First-principles data

| Compound | Space group | Method | Formation energy [eV/atom] | observed |
|---|---|---|---|---|
| TiGeSi | Cmcm, No. 63 | r2SCAN+rVV10 | -0.5 | - |
| Ti₃ZnAl₆ | Cmmm, No. 65 | r²SCAN | -0.4 | - |
| TaSe₄ | C2/m, No. 12 | r2SCAN+rVV10 | -0.4 | - |
| KPdS₂ | P2/m, No. 10 | r2SCAN+rVV10 | -0.8 | - |
| Rb₂SmTiSe₄ | R-3m, No. 166 | r2SCAN+rVV10 | -1.7 | - |
| silicon carbide (SiC) | R-3m, No. 166 | GGA-PBE | -0.1 | SiC (β, F-43m): formation enthalpy -0.3382 eV/atom (298.15 K) |
| TbAuIn | P63mc | r²SCAN | -0.8 | - |
| TiVO₄ | Cmc2₁, No. 36 | r2SCAN+rVV10 | -3.0 | - |
| YCo₄Ni | P6/mmm, No. 191 | GGA-PBE | -0.1 | - |
| LiB3 | R-3m | r²SCAN | -0.2 | - |
| LuNpSe₄ | P2₁/m, No. 11 | r2SCAN+rVV10 | -1.7 | - |
| Cs5Cl4 | C2/m | GGA-PBE | -1.8 | - |